Calculated properties

Bi2Ge2O7 (C2/m) by DFT-r2SCAN -> ρ_calc 6.91 g/cm3, decomposition energy ΔE_d (compound minus competing phases) 48 meV atom⁻¹, cohesive energy (E_coh) 4.51 eV per atom
Tb2Ni2Al (Immm) by DFT-r2SCAN -> average volume per atom 18.6 Å³/atom
Fe9Al (P4/mmm) by DFT-r2SCAN -> max. atomic moment 2.84 μB, magnetisation μ_0M 2.28 T, spin polarization ratio at the Fermi energy (absolute value) 48 %, energetic preference for ferromagnetism over the lowest-lying alternative ordering 8 meV per magnetic atom
KScZr2O2N2 (P63mc) by DFT-r2SCAN -> ρ_calc 5.25 g/cm3, cohesive energy (E_coh) 6.39 eV per atom, N(E_F) 0.017 per eV per atom
Hf2Hg3N (P-3m1) by DFT-r2SCAN -> net magnetization 0.00 μB per atom
tricalcium tungstate (R-3) by r2SCAN+rVV10 -> ρ_calc 4.84 g/cm3, decomposition energy ΔE_d (compound minus competing phases) -52 meV atom⁻¹, cohesive energy (E_coh) 6.31 eV per atom
scandium sesquitelluride (R-3), (11-23) surface plane by the study of adsorption in HSE06+D4 (starting from r2SCAN's structures) -> HSE06-D4 adsorption energy of CO -0.77 eV
Mn7SbO8(AsO4) (Imma), (001) surface plane by r2SCAN+U (remark: with the H2O split) -> ΔE_ads(H2O) at a metal/metalloid cation site -1.35 eV, CO adsorption energy minus H2O adsorption energy on a metal/metalloid cation 0.92 eV